Simulation summary

compound & space group & system & theory & remark & result \\
\hline
single Mg adatom on H-terminated Si(111) (one H per surface Si atom) & - & - & r²SCAN+rVV10 & - & distance to the nearest H atom (at its lowest site) 3.31 Å; height above the clean surface's outermost atom (at its lowest site) 2.48 Å; Bader charge (at its lowest site) 0.07 e; magnitude of its Hirshfeld spin moment (at its lowest site) 0.00 μB \\
gallium nitride & P6$_3$mc & N recoil, WZ, PKA coordinated by 4 Ga, 192 atoms, 0 K, [0.19 0.81 -1 0.17] recoil, 14° to a PKA→bonded neighbor vector, impact parameter b = 0.5 Å for Ga 1.9 Å downrange, single run, E$_{PKA}$ = 20.6 eV & r²SCAN molecular dynamics & - & time of the highest potential energy 99.4 fs; distance of the struck atom from its site (at the highest potential energy) 3.20 Å; closest Ga-Ga approach in the cell 2.31 Å; closest Ga-N approach in the cell 1.22 Å; closest N-N approach in the cell 1.31 Å \\
hydroxyl-covered monoclinic HfO$_2$(001) with a bridging OH density of 7.6 × 10¹⁴ cm⁻² & - & N atom (in C8H25N4Sn; bonded to 2 C and Sn; accepting an H bond from O) of reacted Sn(NMe2)4 (turned into C8H25N4Sn (with H from the slab, on Hf and O)), surface coverage 0.95 nm⁻² & PBEsol ΔSCF on r²SCAN+rVV10 geometries & not checked against measurements; other products may be lower & core-level N 1s binding-energy shift (relative to N bonded to 2 C and Sn in gaseous Sn(NMe2)4) -0.11 eV \\
reaction Ni(acac)2* → Ni(acac)* + acac* on Ni/Si-terminated NiSi(111) precovered with 2.6 N(CH3)2 per nm² & - & 1.54 nm² cell, acac: acetylacetonate & RPBE//rev-vdW-DF2 & the layer rearranges into a higher form than its reference, and a lower one may exist; a lower path may have been missed; any barrier to entering the layer is left out; DFT didn't follow the whole path; the top lies below the separated reactants or products & energy of the transition state relative to the gas-phase reactant 2.07 eV \\
(2×1) Si$_{0.5}$Ge$_{0.5}$(100) with one chlorine atom chemisorbed on each atom of the surface dimers & - & etch step (*Ge)GeCl3 + H(g) → *Ge• + GeHCl3(g) (H• breaking the last Ge-Ge back bond; once the site has reacted with 2 Cl2), at a site with one Ge that starts bonded to Cl at 2.17, Cl at 2.17, Cl at 2.19 and Ge at 2.57 Å, whose 2.57 Å bond breaks, 1.22 nm² cell & HSE06-D3(BJ)//r²SCAN+rVV10 & not checked against measurements; includes the strain of a crowded layer; one random arrangement of the alloy & adsorption energy before reaction (negative if bound) -0.02 eV \\
sapphire (alumina) & - & La–Ga complex (La$_{\mathrm{Al}}$–Ga$_{\mathrm{Al}}$), charge +2, spin 1, about C1 symmetry, nucleus: Al with 6 O at 1.78 to 2.24 Å, 6.63 Å from the atom with the most spin & hybrid DFT (HSE06) & - & quadrupole coupling eQVzz/h of ²⁷Al -7.65 MHz; field-gradient asymmetry η 0.84; net spin on the atom (in its Voronoi cell) -0.006 electrons; net s spin on the atom (in its PAW sphere) -0.002 electrons; net p spin on the atom (in its PAW sphere) -0.004 electrons; net d spin on the atom (in its PAW sphere) -0.001 electrons \\
rhombohedral barium titanate & - & Pd substitutional on Ti & r²SCAN with HSE06 band edges & a charge may not be stable & zero phonon line (hole capture at charge -1) 2.08 eV; relaxation energy (hole capture at charge -1) 0.84 eV; mean phonon energy (hole capture at charge -1) 68 meV; lower bound on the Huang Rhys factor (hole capture at charge -1) 12.4; classical barrier to nonradiative capture (hole capture at charge -1) 0.46 eV; emission width at 300 K (hole capture at charge -1) 0.60 eV \\
β-Si$_3$N$_4$(0001) surface with 6.0 NH$_2$ and 6.0 NH groups per nm² & - & F atom (in C5H4F3O2, which has no bond to the surface; bonded to C; one of 3 alike) of reacted trifluoroacetylacetone (enol) (split into C5H4F3O2 (with no bond to the surface) and H (on N)), surface coverage 0.67 nm⁻² & r²SCAN+rVV10 & other products may be lower & bond length F-C 1.36 Å; height above the adsorbate-free surface's top heavy atom 2.3 Å \\
R3m InGaZnO$_4$ with 25% of the Zn atoms replaced by Pb (3.1×10²¹ cm⁻³) & - & non-SOC calculation, crystal with distinct Ga and Zn layers, ordered array of charge-neutral dopants, local symmetry C$_s$, undoped lattice constants from r2SCAN & TASK on r²SCAN geometries & not checked against measurements & calculated band gap of the undoped host 2.669 eV \\
reaction of SnH$_3$Cl with H$_2$ to form SnH$_4$ and HCl in the gas phase & - & - & r²SCAN-D4//ωB97X-D3(BJ) & the same calculation in ωB97M-V missed its lab check on activation energies & activation enthalpy at 298 K (from separated reactants, singlet path) 174.3 kJ/mol \\
hydroxylated α-cristobalite SiO$_2$(101) with 4.9 single silanols per nm² & - & reaction O-Ti(C5Me5)(OMe)2* + O3 → O-Ti(OMe)2(C5Me5O3)* (oxidant's insertion; following O-H* + Ti(C5Me5)(OMe)3 → O-Ti(C5Me5)(OMe)2* + MeOH; the grafted Ti is bonded to one O of the surface), lateral cell area of 1.63 nm² & RPBE//r²SCAN+rVV10 & not checked against measurements; one determinant describes ozone poorly & activation barrier (largest rise from a minimum to a saddle) 0.67 eV; transition-state energy (relative to the separated reactants) 0.68 eV; reverse barrier (largest rise from a minimum to a saddle) 0.61 eV \\
zinc-blende gallium phosphide & - & Zn–O complex (Zn$_{\mathrm{Ga}}$–O$_{\mathrm{P}}$), charge 0, atom: P with 1 Zn at 2.29 Å and 3 Ga at 2.34 to 2.36 Å, 2.3 Å from the defect & r²SCAN ΔSCF & such values missed their lab check, which had only other elements; one k-point can split like atoms by about 0.3 eV & core-level P 2p binding-energy shift (relative to the perfect crystal) -0.24 eV; initial-state part of the P 2p shift (relative to the perfect crystal) -0.28 eV; final-state (screening) part of the P 2p shift (relative to the perfect crystal) 0.04 eV \\